At the r²SCAN molecular dynamics level, the recoil ejection of Si from the surface of bare Si(100), with buckled dimers (p(2×2)) (kick along the outward normal to the Si atom, which has 3 Si-Si bonds to the surface and is outermost, 1.18 nm² cell at 0 K, one trajectory after a recoil of 8.431 eV) shows an elevation of Si relative to its starting height at an elapsed time of 76.47 fs of 3.57 Å, an elevation of Si relative to its starting height at an elapsed time of 93.85 fs of 4.04 Å and an elevation of Si relative to its starting height at an elapsed time of 112.26 fs of 4.50 Å.